DFT results

When an isolated [100] nanowire with a diameter of 0.84 nm, made of cubic iridium [#225] (15 atoms per unit cell) is calculated with r²SCAN (remark: not checked against measurements; the relaxation wasn't fully converged; magnetic here, unlike the bulk, perhaps spuriously), the energy ΔE above the bulk crystalline phase (T = 0 K) is 1.505 eV atom⁻¹ and the excess energy per unit nominal surface area at 0 K is 3.55 J/m².

When a free-standing 0.37 nm thick (101) film of Mo2N [I41/amd] (6 atomic layers, both faces Mo-terminated and cut 0.94 Å above the next Mo/N layer) is calculated with PBEsol on rescaled r²SCAN geometries (remark: not checked against measurements), the energy ΔE above the bulk crystalline phase (T = 0 K) is 1.230 eV atom⁻¹ and the excess energy per unit nominal surface area at 0 K is 3.13 J/m².

We ran RPBE on rescaled r²SCAN geometries on an unsupported (111) film with a thickness of 2.2 nm, made of cubic elemental rhodium [#225] (thickness of 10 atomic planes) (remark: not checked against measurements) and found that its energy ΔE above the bulk crystalline phase (T = 0 K) is 0.144 eV atom⁻¹ and its excess energy per unit nominal surface area at 0 K is 1.79 J/m².

When an unsupported (110) film with a thickness of 0.42 nm, made of cubic aluminium [#225] (thickness of 3 atomic planes) is calculated with r²SCAN (remark: not checked against measurements), the energy ΔE above the bulk crystalline phase (T = 0 K) is 0.508 eV atom⁻¹ and the excess energy per unit nominal surface area at 0 K is 1.09 J/m².